Q: What does r2SCAN meta-GGA give for GaSiO3 [P-31m, #162]?
A: The Debye mean of the sound speeds is 4.64 km/s, the highest sound speed in any direction is 9.45 km/s, the lowest sound speed in any direction is 3.07 km/s, the acoustic impedance of a polycrystal is 33.5 MRayl and the least lattice thermal conductivity at 300 K by Cahill's model is 1.38 W/(m K).

Task: estimate the r2SCAN+U result for clinopyroxene CaCoSi2O6.
Answer: Debye mean of the sound speeds 4.56 km/s, highest sound speed in any direction 8.75 km/s, lowest sound speed in any direction 3.55 km/s, acoustic impedance of a polycrystal 27.7 MRayl and least lattice thermal conductivity at 300 K by Cahill's model 1.36 W/(m K)